Relaxed structures from a DFT study of a Ge dangling bond (backed by three Ge) near the interface of GeO2 on Ge(111)

They can include metastable forms and reference structures, such as a clean host or a free molecule. Learned potentials proposed many of the starting structures, and made any amorphous part.

A reaction's end (Ge119H5O64, net moment 1 μB), relaxed in r2SCAN:
188
Lattice="12.0419 0 0 -2.007 10.4286 0 0.332 0.7601 27.855" pbc="T T T"
Ge 4.232 0.198 0.773
Ge 6.199 3.672 0.811
Ge 4.12 7.186 0.833
Ge 2.104 3.617 0.939
Ge 11.942 0.294 0.991
Ge -0.002 7.158 0.984
Ge 10.11 3.745 1.131
Ge 8.165 0.252 1.185
Ge 8.186 7.264 1.207
Ge 0.051 9.559 1.486
Ge 4.166 2.514 1.623
Ge 2.097 6.012 1.593
Ge 6.109 6.016 1.615
Ge 0.08 2.571 1.835
Ge 4.116 9.448 1.758
Ge 8.104 2.58 1.877
Ge 10.118 6.026 1.981
Ge 8.102 9.521 2.043
Ge 4.139 2.531 4.119
Ge 2.092 6.019 4.101
Ge 6.117 6.009 4.125
Ge 0.089 9.534 4.057
Ge 4.112 9.498 4.221
Ge 0.103 2.561 4.271
Ge 8.107 2.59 4.309
Ge 10.132 6.019 4.39
Ge 8.121 9.511 4.433
Ge 4.094 4.859 4.939
Ge 2.122 1.387 4.997
Ge 6.102 1.39 5.048
Ge 2.068 8.339 4.959
Ge 10.12 1.432 5.106
Ge 0.13 4.87 5.08
Ge 8.073 4.898 5.117
Ge 6.08 8.296 5.061
Ge 10.17 8.367 5.099
Ge 4.089 4.858 7.413
Ge 2.115 1.388 7.478
Ge 6.11 1.4 7.499
Ge 10.119 1.426 7.536
Ge 0.124 4.861 7.522
Ge 2.081 8.336 7.452
Ge 6.085 8.312 7.514
Ge 8.077 4.892 7.562
Ge 10.145 8.353 7.559
Ge 4.111 0.227 8.291
Ge 12.123 0.259 8.319
Ge 2.125 3.701 8.336
Ge 6.05 3.718 8.329
Ge 10.114 3.753 8.313
Ge 4.066 7.146 8.302
Ge 0.101 7.167 8.338
Ge 6.104 10.645 8.293
Ge 8.095 7.205 8.382
Ge 10.106 3.765 10.747
Ge 6.117 10.648 10.741
Ge 2.13 10.657 10.742
Ge 2.137 3.713 10.815
Ge 6.035 3.715 10.789
Ge 4.076 7.131 10.774
Ge 0.097 7.154 10.784
Ge 10.111 10.7 10.767
Ge 8.073 7.198 10.861
Ge 8.075 2.566 11.446
Ge 0.094 9.506 11.444
Ge 0.071 2.615 11.538
Ge 4.118 9.451 11.535
Ge 10.101 6.06 11.643
Ge 4.087 2.491 11.724
Ge 2.082 6.019 11.713
Ge 6.046 6.001 11.711
Ge 8.111 9.534 11.654
Ge 8.078 2.597 13.845
Ge 0.093 9.482 13.836
Ge 0.062 2.641 13.97
Ge 4.164 9.424 13.974
Ge 10.06 6.044 14.108
Ge 8.125 9.545 14.142
Ge 6.016 5.936 14.223
Ge 2.024 6.053 14.222
Ge 4.074 2.422 14.252
Ge 10.062 1.521 14.686
Ge 1.913 1.286 14.754
Ge 6.231 1.283 14.75
Ge 8.079 4.812 14.823
Ge 10.189 8.398 14.794
Ge 2.078 8.47 14.795
Ge 6.155 8.293 14.906
Ge 3.939 4.73 15.05
Ge -0.02 4.895 14.965
O 6.904 0.768 16.334
H 8.242 4.63 16.327
O 1.274 1.071 16.422
O 9.909 2.133 16.364
O 10.626 8.58 16.537
O 1.992 9.004 16.522
O 6.477 8.292 16.683
O 3.746 4.32 16.778
O 4.007 7.244 17.251
Ge 0.202 5.224 17.418
Ge -1.286 10.117 17.357
O 1.395 6.505 17.469
O 6.25 5.61 17.678
Ge 5.647 7.25 17.818
Ge 2.436 7.841 17.76
Ge 10.161 1.479 17.949
O 9.13 10.456 17.93
Ge 6.985 1.263 17.99
O 6.294 2.867 18.034
O 1.165 3.93 18.163
Ge 2.905 3.859 18.219
O 10.922 5.843 18.393
O 3.264 2.18 18.553
O -0.114 9.989 18.647
O 8.593 1.177 18.659
O 11.007 2.73 18.826
Ge 6.793 4.36 18.771
O 4.038 10.502 18.822
O 8.531 4.387 18.871
O 8.561 7.19 19.302
Ge 9.526 5.725 19.415
O 2.441 8.345 19.421
Ge 2.48 0.959 19.538
O 3.505 4.887 19.518
O 5.806 7.774 19.471
Ge 3.095 9.824 20.102
Ge 7.343 7.937 20.316
Ge 11.776 2.551 20.391
O 6.158 4.405 20.402
O 7.669 9.64 20.365
O 1.128 1.516 20.473
O 1.759 10.838 20.585
Ge 4.497 4.622 20.923
O 0.282 4.068 21.031
O 9.917 5.526 21.093
O 10.462 1.892 21.344
O 4.084 9.529 21.493
O 0.389 6.768 21.683
Ge 7.899 10.714 21.715
O 3.937 3.261 21.872
Ge -0.594 5.31 21.917
O 4.514 6.044 21.925
O 7.216 7.146 21.877
O 0.194 9.559 22.576
O 9.225 9.975 22.588
O 6.403 10.808 22.599
Ge 5.856 6.66 22.866
Ge 0.775 7.938 22.904
Ge 3.873 9.041 23.157
O 2.475 7.996 23.255
O 2.041 1.86 23.403
H 11.201 4.951 23.359
H 8.562 0.689 23.504
Ge 3.351 3.015 23.494
O 5.213 8.055 23.696
O 6.344 5.415 24.035
Ge 0.013 10.63 23.952
O 2.745 4.511 24.178
O 3.915 10.416 24.241
O -0.129 7.489 24.34
Ge 9.147 9.791 24.302
O 8.721 8.13 24.535
O 4.589 2.448 24.609
O -1.365 10.283 24.941
O 7.959 10.885 24.975
O 1.267 10.345 25.141
Ge 4.764 0.814 25.253
O 10.048 3.129 25.696
Ge 2.912 5.105 25.812
Ge 6.161 5.459 25.786
Ge 0.427 6.818 25.834
O -0.107 5.157 25.932
O 9.241 5.772 25.859
O 2.16 6.678 25.941
Ge 8.494 7.327 26.049
H 5.547 9.027 26.154
O 4.512 5.554 26.305
O 6.799 6.997 26.326
H 5.578 9.747 26.34
Ge 10.156 1.513 26.355
Ge 10.374 4.622 26.564
O 5.193 0.909 26.93
O 6.828 4.24 26.873
O 2.348 3.988 27.03
O -0.148 7.839 27.108
O 11.694 1.331 27.168
O 8.723 1.145 27.274
O 8.94 8.393 27.342

A reaction's end (Ge119H5O64, net moment 1 μB), relaxed in r2SCAN:
188
Lattice="12.0419 0 0 -2.007 10.4286 0 0.332 0.7601 27.855" pbc="T T T"
Ge 0.649 7.524 0.405
Ge 4.22 0.273 0.808
Ge 6.225 3.723 0.826
Ge 2.124 3.627 0.94
Ge 4.189 7.201 0.908
Ge 11.902 0.342 0.973
Ge 10.12 3.771 1.127
Ge 8.134 0.214 1.19
Ge 8.276 7.328 1.185
Ge 0.017 9.626 1.475
Ge 2.162 6.013 1.622
Ge 6.208 6.065 1.64
Ge 4.2 2.578 1.657
Ge 0.088 2.601 1.831
Ge 8.121 2.567 1.848
Ge 4.083 9.466 1.802
Ge 10.199 6.06 1.938
Ge 8.102 9.552 2.064
Ge 0.076 9.529 4.045
Ge 4.146 2.552 4.14
Ge 2.095 6.03 4.104
Ge 6.139 6.026 4.13
Ge 4.109 9.508 4.242
Ge 0.109 2.571 4.267
Ge 8.113 2.584 4.285
Ge 10.146 6.029 4.356
Ge 8.132 9.52 4.449
Ge 4.104 4.88 4.946
Ge 2.124 1.388 4.987
Ge 2.063 8.35 4.963
Ge 6.108 1.398 5.055
Ge 10.126 1.443 5.108
Ge 0.135 4.881 5.075
Ge 8.084 4.894 5.098
Ge 6.087 8.31 5.072
Ge 10.173 8.363 5.105
Ge 4.101 4.871 7.416
Ge 2.121 1.393 7.471
Ge 6.119 1.409 7.503
Ge 10.126 1.435 7.538
Ge 0.133 4.869 7.517
Ge 2.082 8.343 7.453
Ge 6.093 8.321 7.522
Ge 8.092 4.896 7.551
Ge 10.153 8.357 7.563
Ge 4.118 0.234 8.289
Ge 12.13 0.265 8.318
Ge 2.134 3.707 8.329
Ge 6.062 3.727 8.325
Ge 10.124 3.761 8.313
Ge 0.107 7.171 8.342
Ge 4.071 7.158 8.306
Ge 6.112 10.654 8.298
Ge 8.102 7.208 8.38
Ge 10.111 3.771 10.748
Ge 2.138 10.665 10.74
Ge 6.124 10.655 10.744
Ge 2.144 3.72 10.81
Ge 6.044 3.723 10.787
Ge 4.084 7.141 10.776
Ge 0.105 7.158 10.786
Ge 10.12 10.705 10.766
Ge 8.082 7.201 10.859
Ge 0.103 9.511 11.443
Ge 0.078 2.622 11.534
Ge 8.08 2.572 11.453
Ge 4.124 9.459 11.538
Ge 10.109 6.065 11.644
Ge 4.095 2.498 11.719
Ge 2.09 6.026 11.713
Ge 6.054 6.008 11.711
Ge 8.12 9.538 11.65
Ge 0.104 9.487 13.835
Ge 8.082 2.599 13.854
Ge 0.072 2.648 13.966
Ge 4.172 9.429 13.978
Ge 10.07 6.049 14.107
Ge 8.135 9.548 14.137
Ge 4.083 2.428 14.248
Ge 6.027 5.941 14.223
Ge 2.035 6.06 14.221
Ge 1.922 1.292 14.748
Ge 10.072 1.525 14.677
Ge 6.234 1.284 14.764
Ge 8.09 4.818 14.826
Ge 10.199 8.403 14.789
Ge 2.087 8.476 14.802
Ge 6.166 8.299 14.906
Ge 3.949 4.736 15.046
Ge -0.009 4.902 14.963
H 8.256 4.643 16.33
O 6.864 0.747 16.359
O 1.28 1.079 16.416
O 9.904 2.132 16.355
O 10.637 8.584 16.532
O 1.993 9.007 16.53
O 6.49 8.301 16.683
O 3.755 4.324 16.773
O 4.018 7.263 17.252
Ge -1.278 10.123 17.349
Ge 0.216 5.231 17.416
O 1.419 6.502 17.486
O 6.259 5.621 17.674
Ge 5.659 7.261 17.819
Ge 2.447 7.85 17.771
Ge 10.164 1.479 17.939
O 9.137 10.459 17.919
Ge 6.983 1.266 18.007
O 6.307 2.878 18.027
O 1.172 3.929 18.157
Ge 2.913 3.868 18.215
O 10.933 5.853 18.385
O 3.274 2.19 18.558
O -0.103 9.996 18.636
O 8.6 1.176 18.653
O 11.008 2.733 18.812
Ge 6.806 4.37 18.764
O 8.545 4.393 18.867
O 4.057 10.529 18.894
O 8.564 7.192 19.287
Ge 9.538 5.734 19.406
O 2.456 8.353 19.433
Ge 2.481 0.967 19.533
O 3.515 4.904 19.508
O 5.814 7.785 19.473
Ge 3.085 9.831 20.14
Ge 7.356 7.94 20.31
Ge 11.773 2.553 20.378
O 6.171 4.419 20.395
O 7.693 9.641 20.357
O 1.119 1.512 20.46
O 1.739 10.841 20.598
Ge 4.507 4.628 20.911
O 0.282 4.07 21.013
O 9.929 5.554 21.085
O 10.459 1.899 21.334
O 4.03 9.541 21.564
O 0.42 6.742 21.727
Ge 7.911 10.716 21.708
O 3.941 3.25 21.832
Ge -0.593 5.298 21.918
O 4.527 6.034 21.936
O 7.229 7.146 21.869
O 0.217 9.523 22.613
O 9.247 9.989 22.579
O 6.408 10.796 22.581
Ge 5.876 6.656 22.865
Ge 0.78 7.903 22.964
Ge 3.866 9.014 23.221
H 11.182 4.914 23.349
O 2.475 7.961 23.343
O 2.055 1.832 23.37
H 8.566 0.663 23.491
Ge 3.373 2.977 23.454
O 5.233 8.041 23.706
O 6.376 5.427 24.043
Ge 0.021 10.621 23.965
O 2.755 4.456 24.158
Ge 9.155 9.79 24.291
O -0.174 7.473 24.379
O 3.948 10.329 24.379
O 4.636 2.41 24.537
O 8.727 8.127 24.519
O 7.952 10.881 24.937
O -1.363 10.281 24.951
O 1.263 10.375 25.173
Ge 4.778 0.819 25.286
O 9.776 3.074 25.785
O -0.224 4.966 25.771
Ge 2.912 5.044 25.791
Ge 6.154 5.501 25.788
Ge 0.316 6.624 25.806
O 9.216 5.798 25.898
O 2.054 6.557 25.908
Ge 8.476 7.358 26.048
O 4.49 5.574 26.263
O 6.777 7.049 26.326
Ge 10.054 1.449 26.367
Ge 10.283 4.561 26.566
O 6.815 4.29 26.886
O 5.17 1.027 26.96
O 2.372 3.947 27.039
O 11.615 1.392 27.163
O -0.266 7.43 27.25
H 4.476 8.12 27.248
H 1.959 8.839 27.206
O 8.678 0.884 27.275
O 8.928 8.466 27.304

A reaction's end (Ge119H5O64, net moment 1 μB), relaxed in r2SCAN:
188
Lattice="12.0419 0 0 -2.007 10.4286 0 0.332 0.7601 27.855" pbc="T T T"
Ge 4.232 0.194 0.764
Ge 6.192 3.672 0.819
Ge 2.103 3.598 0.946
Ge 4.138 7.166 0.892
Ge 11.925 0.285 0.987
Ge -0.013 7.136 0.976
Ge 10.107 3.738 1.145
Ge 8.148 0.21 1.185
Ge 8.186 7.262 1.234
Ge 0.042 9.546 1.463
Ge 4.166 2.503 1.634
Ge 2.094 5.997 1.593
Ge 6.123 6 1.659
Ge 0.076 2.558 1.84
Ge 4.097 9.435 1.782
Ge 8.1 2.554 1.856
Ge 10.116 6.016 1.999
Ge 8.095 9.516 2.067
Ge 0.088 9.52 4.048
Ge 4.139 2.521 4.129
Ge 2.089 6.006 4.102
Ge 6.124 5.994 4.155
Ge 4.106 9.488 4.239
Ge 0.102 2.549 4.277
Ge 8.105 2.568 4.296
Ge 10.133 6.006 4.405
Ge 8.124 9.502 4.452
Ge 4.092 4.849 4.948
Ge 2.121 1.373 4.998
Ge 2.063 8.325 4.965
Ge 6.102 1.381 5.058
Ge 10.119 1.424 5.114
Ge 0.132 4.857 5.088
Ge 8.079 4.874 5.127
Ge 6.08 8.288 5.073
Ge 10.174 8.355 5.107
Ge 4.091 4.849 7.421
Ge 2.118 1.377 7.48
Ge 6.114 1.393 7.508
Ge 10.121 1.42 7.544
Ge 0.128 4.85 7.529
Ge 2.082 8.326 7.459
Ge 6.088 8.304 7.524
Ge 8.083 4.876 7.57
Ge 10.151 8.344 7.566
Ge 12.126 0.251 8.323
Ge 2.128 3.69 8.341
Ge 6.053 3.71 8.337
Ge 10.12 3.744 8.324
Ge 4.068 7.138 8.309
Ge 0.104 7.156 8.346
Ge 2.108 10.646 8.296
Ge 6.108 10.637 8.302
Ge 8.099 7.193 8.384
Ge 6.123 10.642 10.748
Ge 2.137 10.651 10.747
Ge 2.144 3.705 10.819
Ge 6.041 3.709 10.796
Ge 10.114 3.759 10.756
Ge 0.103 7.146 10.791
Ge 4.083 7.126 10.78
Ge 10.118 10.694 10.771
Ge 8.081 7.191 10.864
Ge 0.101 9.499 11.447
Ge 0.078 2.608 11.543
Ge 8.083 2.561 11.451
Ge 4.125 9.446 11.543
Ge 4.094 2.485 11.729
Ge 2.09 6.012 11.716
Ge 6.054 5.996 11.716
Ge 10.108 6.054 11.65
Ge 8.12 9.528 11.656
Ge 8.088 2.594 13.849
Ge 0.103 9.479 13.838
Ge 0.073 2.636 13.975
Ge 4.175 9.422 13.983
Ge 10.07 6.041 14.116
Ge 8.138 9.542 14.143
Ge 6.028 5.934 14.227
Ge 2.037 6.048 14.223
Ge 4.084 2.42 14.256
Ge 10.073 1.518 14.689
Ge 1.925 1.283 14.755
Ge 6.241 1.283 14.755
Ge 8.09 4.809 14.83
Ge 10.202 8.395 14.799
Ge 2.088 8.465 14.796
Ge 6.17 8.291 14.908
Ge -0.007 4.892 14.966
Ge 3.953 4.729 15.054
O 6.919 0.781 16.34
H 8.251 4.623 16.334
O 1.289 1.07 16.424
O 9.92 2.129 16.367
O 10.642 8.577 16.541
O 1.993 8.991 16.524
O 6.504 8.293 16.682
O 3.773 4.329 16.785
O 4.033 7.259 17.251
Ge 0.224 5.219 17.417
Ge -1.269 10.116 17.359
O 1.437 6.481 17.486
O 6.277 5.619 17.691
Ge 5.673 7.259 17.823
Ge 2.456 7.837 17.762
O 9.146 10.454 17.93
Ge 7.001 1.272 17.997
Ge 10.177 1.474 17.952
O 6.319 2.878 18.055
O 1.182 3.915 18.153
Ge 2.923 3.868 18.222
O 10.939 5.844 18.381
O 3.289 2.188 18.555
O -0.093 9.992 18.647
O 8.609 1.174 18.664
O 11.019 2.728 18.828
Ge 6.816 4.372 18.791
O 4.049 10.507 18.819
O 8.554 4.395 18.908
O 8.585 7.2 19.297
Ge 9.556 5.741 19.422
O 2.455 8.348 19.421
Ge 2.5 0.966 19.533
O 3.514 4.903 19.52
O 5.831 7.793 19.472
Ge 3.106 9.829 20.098
Ge 7.371 7.949 20.315
Ge 11.799 2.556 20.388
O 6.168 4.427 20.416
O 7.708 9.65 20.364
O 1.147 1.517 20.469
O 1.774 10.844 20.585
Ge 4.505 4.649 20.929
O 0.313 4.079 21.008
O 9.973 5.581 21.097
O 10.499 1.9 21.36
O 4.092 9.528 21.488
O 0.482 6.759 21.703
Ge 7.932 10.719 21.718
O 3.943 3.284 21.871
Ge -0.54 5.322 21.913
O 4.523 6.071 21.934
O 7.24 7.148 21.871
O 0.232 9.549 22.59
O 9.251 9.965 22.592
O 6.425 10.822 22.58
Ge 5.873 6.691 22.865
Ge 0.827 7.936 22.931
Ge 3.906 9.085 23.165
H 11.247 4.944 23.349
O 2.516 8.032 23.332
O 2.061 1.852 23.39
H 8.574 0.701 23.486
Ge 3.353 3.025 23.488
O 5.264 8.11 23.678
O 6.343 5.454 24.048
Ge 0.045 10.629 23.958
O 2.717 4.507 24.176
O 3.955 10.501 24.201
O -0.122 7.479 24.337
Ge 9.178 9.792 24.306
O 4.587 2.487 24.621
O 8.752 8.132 24.561
O -1.334 10.284 24.948
O 7.978 10.891 24.948
O 1.307 10.364 25.145
Ge 4.796 0.851 25.25
O 9.902 3.101 25.769
Ge 2.895 5.073 25.818
Ge 6.137 5.511 25.797
Ge 0.366 6.758 25.83
O -0.19 5.102 25.878
O 9.174 5.774 25.915
O 2.094 6.616 25.977
H 3.551 8.341 26.042
Ge 8.466 7.351 26.076
H 4.145 8.789 26.087
O 4.48 5.583 26.295
O 6.757 7.063 26.328
Ge 10.102 1.471 26.369
Ge 10.309 4.603 26.585
O 5.22 0.951 26.93
O 6.798 4.283 26.878
O 2.349 3.951 27.037
O -0.211 7.763 27.116
O 11.651 1.347 27.176
O 8.7 0.951 27.267
O 8.919 8.411 27.37

A reaction's end (Ge119H5O64, net moment 1 μB), relaxed in r2SCAN:
188
Lattice="12.0419 0 0 -2.007 10.4286 0 0.332 0.7601 27.855" pbc="T T T"
Ge 2.192 9.868 0.336
Ge 6.19 3.589 0.81
Ge 2.117 3.542 0.946
Ge 4.185 7.118 0.938
Ge 11.904 0.264 1.021
Ge -0.008 7.115 1.03
Ge 10.109 3.704 1.145
Ge 8.161 0.196 1.179
Ge 8.2 7.216 1.236
Ge 0.008 9.539 1.537
Ge 2.122 5.96 1.619
Ge 4.172 2.419 1.663
Ge 6.151 5.93 1.68
Ge 4.124 9.414 1.77
Ge 0.078 2.539 1.853
Ge 8.112 2.524 1.871
Ge 10.124 5.971 2.011
Ge 8.083 9.472 2.075
Ge 4.137 2.535 4.142
Ge 2.094 5.992 4.113
Ge 0.081 9.53 4.088
Ge 6.124 5.985 4.165
Ge 4.08 9.496 4.222
Ge 0.103 2.542 4.29
Ge 8.103 2.562 4.309
Ge 10.133 6 4.417
Ge 8.112 9.495 4.46
Ge 2.127 1.384 5.027
Ge 4.093 4.857 4.983
Ge 2.054 8.318 4.974
Ge 6.092 1.381 5.068
Ge 10.117 1.419 5.125
Ge 0.135 4.853 5.097
Ge 8.076 4.871 5.138
Ge 6.061 8.293 5.07
Ge 10.165 8.352 5.12
Ge 2.116 1.383 7.503
Ge 6.113 1.389 7.518
Ge 0.13 4.852 7.538
Ge 4.093 4.853 7.451
Ge 2.082 8.327 7.466
Ge 6.079 8.308 7.527
Ge 10.119 1.419 7.556
Ge 8.082 4.877 7.58
Ge 10.145 8.346 7.578
Ge 12.124 0.253 8.339
Ge 10.12 3.747 8.332
Ge 4.066 7.145 8.328
Ge 2.107 10.647 8.308
Ge 6.106 10.639 8.316
Ge 2.127 3.695 8.362
Ge 6.056 3.707 8.351
Ge 0.102 7.159 8.354
Ge 8.092 7.198 8.39
Ge 2.143 3.715 10.837
Ge 6.044 3.713 10.809
Ge 10.112 3.767 10.767
Ge 4.084 7.136 10.797
Ge 0.101 7.156 10.798
Ge 6.123 10.648 10.765
Ge 2.137 10.656 10.758
Ge 10.116 10.702 10.787
Ge 8.078 7.2 10.872
Ge 8.084 2.568 11.472
Ge 0.101 9.507 11.461
Ge 0.076 2.619 11.558
Ge 4.123 9.454 11.56
Ge 4.095 2.491 11.737
Ge 2.087 6.025 11.726
Ge 6.055 6.003 11.727
Ge 10.105 6.065 11.658
Ge 8.119 9.536 11.673
Ge 8.092 2.606 13.873
Ge 0.107 9.496 13.854
Ge 0.075 2.657 13.989
Ge 4.174 9.435 14
Ge 10.07 6.063 14.124
Ge 6.033 5.95 14.238
Ge 2.037 6.07 14.229
Ge 8.14 9.557 14.161
Ge 4.09 2.433 14.261
Ge 10.079 1.535 14.708
Ge 1.93 1.304 14.764
Ge 6.243 1.293 14.776
Ge 8.094 4.825 14.844
Ge 10.205 8.417 14.819
Ge 2.088 8.482 14.822
Ge 6.17 8.307 14.923
Ge 3.952 4.745 15.045
Ge -0.005 4.918 14.973
H 8.257 4.647 16.349
O 6.894 0.76 16.363
O 1.299 1.097 16.435
O 9.931 2.147 16.386
O 10.649 8.606 16.56
O 1.977 9.005 16.55
O 6.5 8.308 16.698
O 3.752 4.334 16.769
O 4.022 7.292 17.262
Ge 0.212 5.251 17.424
Ge -1.252 10.145 17.377
O 1.434 6.5 17.554
O 6.262 5.634 17.689
Ge 5.661 7.275 17.834
Ge 2.451 7.864 17.798
Ge 7.003 1.281 18.012
Ge 10.183 1.495 17.972
O 6.332 2.893 18.022
O 9.167 10.484 17.961
O 1.158 3.929 18.145
Ge 2.9 3.914 18.215
O 10.911 5.859 18.373
O 3.289 2.251 18.604
O 8.613 1.179 18.67
O -0.061 10.03 18.652
Ge 6.798 4.383 18.784
O 10.998 2.753 18.865
O 8.533 4.41 18.926
O 4.058 10.544 18.878
O 8.578 7.218 19.307
Ge 9.542 5.753 19.43
O 3.502 5.003 19.465
O 5.82 7.794 19.489
O 2.471 8.379 19.458
Ge 2.504 1.007 19.556
Ge 3.107 9.862 20.148
Ge 7.361 7.954 20.328
Ge 11.783 2.561 20.42
O 6.123 4.419 20.399
O 7.683 9.658 20.389
O 1.124 1.513 20.477
O 1.772 10.884 20.614
Ge 4.459 4.694 20.885
O 0.303 4.078 21.048
O 9.966 5.587 21.103
O 10.484 1.9 21.391
O 4.075 9.59 21.561
O 0.471 6.759 21.728
Ge 7.925 10.716 21.748
O 3.779 3.34 21.757
Ge -0.557 5.328 21.936
O 4.519 6.075 21.941
O 7.239 7.138 21.877
O 0.229 9.544 22.58
O 9.256 9.959 22.601
O 6.43 10.807 22.634
Ge 5.881 6.663 22.874
Ge 0.829 7.938 22.95
Ge 3.921 9.062 23.22
O 2.521 8.02 23.333
O 2.012 1.872 23.368
Ge 3.311 3.041 23.404
H 11.213 4.962 23.372
H 8.601 0.656 23.548
O 5.268 8.065 23.712
Ge 0.038 10.647 23.928
O 6.362 5.413 24.037
O 2.715 4.496 24.179
O 4.679 2.465 24.342
Ge 9.196 9.772 24.315
O -0.093 7.495 24.376
O 4.022 10.375 24.387
O 8.776 8.111 24.561
O -1.315 10.275 24.946
O 7.994 10.86 24.97
O 1.334 10.422 25.08
Ge 4.815 0.926 25.177
O 9.997 3.09 25.748
Ge 2.908 5.06 25.82
Ge 6.172 5.451 25.789
O -0.133 5.131 25.926
O 9.216 5.744 25.887
Ge 0.429 6.787 25.866
O 2.162 6.632 25.983
Ge 8.491 7.311 26.067
O 4.52 5.465 26.302
O 6.786 7.007 26.315
Ge 10.136 1.463 26.373
Ge 10.357 4.596 26.583
O 5.046 1.327 26.865
O 6.862 4.244 26.878
O 2.326 3.95 27.035
O 11.673 1.294 27.192
O -0.147 7.796 27.15
O 8.711 0.993 27.263
H 4.521 8.02 27.276
O 8.939 8.36 27.373
H 2.438 9.299 27.392

A reaction's end (Ge119H5O64, net moment 1 μB), relaxed in HSE06:
188
Lattice="12.0419 0 0 -2.007 10.4286 0 0.332 0.7601 27.855" pbc="T T T"
Ge 4.226 0.193 0.788
Ge 6.197 3.667 0.815
Ge 4.122 7.182 0.854
Ge 11.941 0.288 0.997
Ge 2.105 3.615 0.95
Ge 0.004 7.157 0.995
Ge 10.109 3.741 1.135
Ge 8.168 0.25 1.192
Ge 8.19 7.253 1.219
Ge 0.049 9.556 1.503
Ge 4.166 2.51 1.634
Ge 2.098 6.007 1.612
Ge 6.114 6.007 1.627
Ge 0.08 2.567 1.839
Ge 4.117 9.45 1.768
Ge 8.104 2.578 1.884
Ge 10.125 6.02 1.991
Ge 8.103 9.514 2.051
Ge 4.141 2.528 4.125
Ge 2.093 6.016 4.111
Ge 6.12 6.005 4.131
Ge 0.09 9.531 4.065
Ge 4.114 9.496 4.226
Ge 0.105 2.556 4.273
Ge 8.108 2.589 4.314
Ge 10.137 6.015 4.399
Ge 8.123 9.507 4.44
Ge 4.097 4.856 4.943
Ge 2.124 1.385 5.001
Ge 2.07 8.337 4.963
Ge 6.104 1.387 5.052
Ge 10.122 1.43 5.106
Ge 0.134 4.864 5.085
Ge 8.075 4.896 5.122
Ge 6.082 8.293 5.062
Ge 10.174 8.364 5.103
Ge 4.093 4.855 7.413
Ge 2.117 1.386 7.479
Ge 6.113 1.399 7.499
Ge 10.123 1.424 7.534
Ge 0.128 4.855 7.523
Ge 2.084 8.334 7.452
Ge 6.088 8.308 7.513
Ge 8.08 4.889 7.564
Ge 10.148 8.35 7.561
Ge 12.126 0.257 8.319
Ge 2.13 3.698 8.335
Ge 6.053 3.715 8.328
Ge 10.117 3.75 8.31
Ge 4.069 7.144 8.298
Ge 0.105 7.162 8.334
Ge 6.109 10.643 8.286
Ge 2.107 10.654 8.287
Ge 8.098 7.202 8.38
Ge 10.108 3.762 10.742
Ge 6.124 10.647 10.73
Ge 2.134 10.656 10.736
Ge 2.142 3.712 10.81
Ge 6.036 3.712 10.785
Ge 0.101 7.149 10.778
Ge 4.08 7.129 10.766
Ge 10.114 10.697 10.766
Ge 8.076 7.195 10.855
Ge 8.078 2.564 11.44
Ge 0.1 9.501 11.433
Ge 0.076 2.615 11.53
Ge 4.126 9.451 11.516
Ge 10.105 6.057 11.632
Ge 8.113 9.531 11.647
Ge 4.089 2.488 11.718
Ge 2.087 6.019 11.706
Ge 6.049 5.998 11.702
Ge 8.079 2.595 13.84
Ge 0.1 9.475 13.826
Ge 4.175 9.428 13.949
Ge 0.068 2.645 13.96
Ge 10.064 6.042 14.093
Ge 8.125 9.541 14.131
Ge 4.073 2.414 14.24
Ge 6.017 5.929 14.209
Ge 2.031 6.058 14.21
Ge 1.912 1.278 14.741
Ge 6.23 1.282 14.743
Ge 10.069 1.522 14.671
Ge 8.084 4.813 14.814
Ge 10.191 8.394 14.776
Ge 2.098 8.478 14.782
Ge 6.152 8.285 14.892
Ge 3.939 4.724 15.039
Ge -0.013 4.901 14.956
O 6.87 0.783 16.337
O 9.93 2.126 16.346
H 8.24 4.64 16.32
O 1.27 1.046 16.398
O 10.609 8.582 16.515
O 2.082 9.036 16.496
O 6.424 8.28 16.669
O 3.724 4.314 16.761
O 3.981 7.181 17.305
Ge -1.302 10.109 17.339
Ge 0.202 5.274 17.399
O 1.292 6.635 17.415
O 6.259 5.611 17.699
Ge 2.435 7.867 17.749
Ge 5.633 7.237 17.821
Ge 10.168 1.48 17.93
O 9.117 10.452 17.899
Ge 6.985 1.272 17.987
O 6.308 2.874 18.046
Ge 2.906 3.86 18.212
O 1.179 4.025 18.171
O 10.887 5.834 18.348
O 3.205 2.171 18.515
O 8.599 1.196 18.627
O -0.146 9.994 18.638
O 11.035 2.701 18.817
Ge 6.801 4.36 18.785
O 8.53 4.415 18.891
O 4.06 10.533 18.861
O 8.574 7.22 19.312
Ge 9.528 5.754 19.408
O 2.44 8.383 19.402
Ge 2.456 0.956 19.523
O 3.527 4.843 19.526
O 5.818 7.779 19.459
Ge 3.087 9.848 20.104
Ge 7.342 7.95 20.312
Ge 11.768 2.546 20.395
O 6.164 4.385 20.409
O 7.636 9.653 20.384
O 1.123 1.523 20.468
O 1.744 10.855 20.556
Ge 4.511 4.599 20.934
O 0.261 4.059 21.041
O 9.936 5.562 21.077
O 10.456 1.892 21.34
O 4.043 9.554 21.512
O 0.402 6.758 21.701
Ge 7.871 10.731 21.722
O 3.958 3.253 21.893
Ge -0.596 5.313 21.916
O 4.533 6.019 21.929
O 7.209 7.142 21.859
O 0.198 9.546 22.588
O 9.179 9.974 22.596
O 6.388 10.868 22.61
Ge 5.866 6.654 22.86
Ge 0.781 7.931 22.914
Ge 3.869 9.037 23.165
O 2.476 7.995 23.259
O 2.055 1.85 23.401
H 11.182 4.955 23.355
H 8.559 0.716 23.52
Ge 3.36 2.999 23.503
O 5.22 8.055 23.665
Ge 0.012 10.627 23.948
O 6.356 5.431 24.043
O 2.751 4.481 24.198
O -0.114 7.482 24.349
Ge 9.136 9.793 24.305
O 3.907 10.382 24.276
O 4.595 2.419 24.604
O 8.737 8.134 24.559
O -1.376 10.297 24.918
O 7.956 10.88 24.99
O 1.259 10.346 25.135
Ge 4.759 0.798 25.265
O 10.06 3.123 25.715
Ge 2.916 5.098 25.816
Ge 6.163 5.464 25.788
Ge 0.433 6.818 25.843
O -0.117 5.169 25.948
O 9.23 5.763 25.881
O 2.16 6.662 25.936
Ge 8.495 7.32 26.058
H 5.539 9.022 26.195
O 4.514 5.552 26.287
O 6.804 6.995 26.329
Ge 10.158 1.508 26.363
H 5.571 9.743 26.38
Ge 10.372 4.62 26.568
O 5.155 0.903 26.943
O 6.812 4.25 26.882
O 2.356 4.001 27.045
O -0.115 7.839 27.12
O 11.686 1.307 27.179
O 8.733 1.147 27.288
O 8.949 8.359 27.36
